r2SCAN predicts that KIrS2 (P63/mmc) has an energy of formation of -0.87 eV per atom. HSE06+D3 gives Al<sub>2</sub>Te<sub>5</sub> (Cmc2<sub>1</sub>, orthorhombic) (+1% biaxial strain in the (001) plane) a lattice constant a of 4.185 Å, a lattice constant b of 16.20 Å, a lattice constant c of 13.85 Å, a density of 4.893 g/cm³, a mean distance to the nearest neighbour of 2.656 Å and a shortest distance from Te to its first shell of neighbours of 2.565 Å. PBEsol gives CrVCoSi (F-43m, cubic) an elastic constant C44 of 113.0 GPa, a Poisson's ratio (Hill average) of 0.299, a longitudinal speed of sound in a polycrystal of 7.601 km/s, a transverse speed of sound in a polycrystal of 4.073 km/s and an elastic Debye temperature of 606.7 K. LDA gives Mg<sub>4</sub>PdTl (I422, tetragonal) a volume of 20.3 Å³ per atom. LDA gives Rb2ZnGeS4 (I-42m) (on the lattice of Rb2ZnGeSe4) (remark: without LO-TO splitting) a top optical phonon of 370 cm⁻¹. PBEsol gives Mg<sub>2</sub>ZnC<sub>3</sub>N<sub>6</sub> (C2/m, monoclinic) (at 8 GPa) a lowest optical phonon at the zone centre (negative if imaginary) of 147.3 cm⁻¹, a mean electronic relative permittivity of 4.061 and a long-wavelength refractive index (mean over directions) of 2.015. r²SCAN+D3(BJ) predicts that HfZrSe<sub>2</sub>Te<sub>2</sub> (Cm, monoclinic) (-1.5% biaxial strain in the (100) plane) has a lattice constant a of 14.67 Å, a lattice constant b of 3.817 Å, a lattice constant c of 6.608 Å, a density of 6.868 g/cm³, a mean distance to the nearest neighbour of 2.729 Å and a shortest distance from Zr to its first shell of neighbours of 2.675 Å. PBEsol predicts that Rh<sub>3</sub>Zn<sub>5</sub> (Cmmm, orthorhombic) has a density of states within about 0.2 eV of the Fermi level of 0.327 states/eV per atom, a shear modulus (Hill average) of 52.89 GPa, a Young's modulus (Hill average) of 144.0 GPa, a Poisson's ratio (Hill average) of 0.362, a longitudinal speed of sound in a polycrystal of 4.953 km/s and a transverse speed of sound in a polycrystal of 2.306 km/s. HSE06 gives NbMn<sub>4</sub>Cd (F-43m, cubic) an energy of formation of 0.19 eV per atom. MACE-MPA-0 (machine-learned potential) gives FeCoNi<sub>2</sub> (P4/mmm, tetragonal) (-2% biaxial strain in the (001) plane) a volume of 11.0 Å³ per atom. HSE06 gives BaSr<sub>5</sub>SSe<sub>3</sub>Te<sub>2</sub> (Cm, monoclinic) (-2.4% uniaxial strain along [100]) a longest distance from Ba to its first shell of neighbours of 3.341 Å and a mean transverse strain of 0.439 %. PBEsol+DMFT gives La<sub>2</sub>CoRh<sub>2</sub>Ni (C2/m, monoclinic) a computed band gap of 0.00 eV. r²SCAN+rVV10+SOC gives Ta<sub>4</sub>NiIr<sub>7</sub> (C2/m, monoclinic) (+2% biaxial strain in the (001) plane) a density of states within about 0.4 eV of the Fermi level of 0.549 states/eV per atom, an energy relative to the unstrained cell of 18.06 meV/atom and a mean in-plane stress, positive in tension of 9.386 GPa. vdW-DF gives HfZrS<sub>2</sub>Te<sub>2</sub> (P-3m1, trigonal) (+1.5% biaxial strain in the (0001) plane) a volume of 29.4 Å³ per atom. HSE06 gives Sc<sub>6</sub>SbAs<sub>2</sub>Se<sub>3</sub> (C2/m, monoclinic) a lowest optical phonon at the zone centre (negative if imaginary) of 76.27 cm⁻¹. LDA gives Ga<sub>2</sub>AlP<sub>3</sub> (P3m1, trigonal) a computed band gap of 1.30 eV.